Calculated properties

Within DFT-LDA, LaY2Cu (No. 99) is found to have a formation energy of 0.0 eV atom⁻¹.

Within PET-MAD-S 1.6 (machine-learned potential), Si5C (No. 119) is found to have a formation energy of 0.2 eV atom⁻¹.

Within GGA-PBEsol, HfGeS2 (R-3m) is found to have a formation energy of -1.0 eV atom⁻¹.

Y2ZrO3 (No. 139) was studied in WC (remark: doubtful: it includes the strain energy of another functional's geometry), where its formation energy equals -2.8 eV atom⁻¹.

Within HSE06 hybrid DFT, Mo2CuC (P63/mmc) (remark: doubtful: it includes the strain energy of another functional's geometry) is found to have a formation energy of 0.2 eV atom⁻¹.

Within SevenNet-0 (machine-learned potential), CdB2GeO6 (No. 148) is found to have a formation energy of -2.0 eV atom⁻¹.

Si3CSn2 (No. 44) was studied in r2SCAN meta-GGA, where its formation energy equals 0.5 eV atom⁻¹.

Pt2CuAs (No. 225) was studied in PET-OMat-S (machine-learned potential), where its formation energy equals -0.1 eV atom⁻¹.